monoclinic Cd₂Si₂AsP₃ (C2, monoclinic), (101) surface plane
functional: r2SCAN+rVV10
IP: 5.52 eV

hexagonal Y2O2S (P-3m1), (01-11) surface
functional: r2SCAN+rVV10
IP: 5.45 eV